Compound	Space group	Functional	Average imaginary part of the interband relative permittivity (800–2500 nm)
Ag3Au4Ga2	C2/m	DFT-r2SCAN	44
tetragonal Ta5Si3	-	DFT-r2SCAN	39
hexagonal Zr6BAs2	P-62m, no. 189	DFT-r2SCAN	32
AgAu2	Cmcm	DFT-r2SCAN	17
tetragonal ScHf2Ru3	P4/mmm, no. 123	DFT-r2SCAN	12
tetragonal Sc2InSb	I-4m2, no. 119	DFT-r2SCAN	24
orthorhombic Ca2RhIrGe2	Ibam, no. 72	DFT-r2SCAN	16
orthorhombic RhGa2Al	Cmcm, no. 63	DFT-r2SCAN	22
orthorhombic VWNiIr	Pmmm, no. 47	DFT-r2SCAN	44
tetragonal Sc2HfRh5B2	P4/mbm, no. 127	DFT-r2SCAN	35
monoclinic Rh4GeSb3	Pm, no. 6	DFT-r2SCAN	17
tetragonal MnPd4PtP	P4/mmm, no. 123	DFT-r2SCAN	31
Pd3Pb2S2	R-3m	DFT-r2SCAN	30
orthorhombic V5Sb	Cmmm, no. 65	DFT-r2SCAN	45
hexagonal Sr2Ga3Si	P-6m2, no. 187	DFT-r2SCAN	15
trigonal Pd3Cu2Zn	P-3m1, no. 164	DFT-r2SCAN	26